Computed values

When the (110) surface plane of Rh4Co5 (I4/mmm, No. 139) (10.8 Å thick film) is calculated with rMS-RPBEl, the electron work function is 4.62 eV.
When a neutral Ca vacancy in CaGeP2O8 (C2/c) (48-atom cell) is calculated with PBEsol (remark: doubtful: the cell isn't fully relaxed), the net spin magnetisation per cell is 1.348 Bohr magnetons and the maximum local spin moment is 0.174 Bohr magnetons.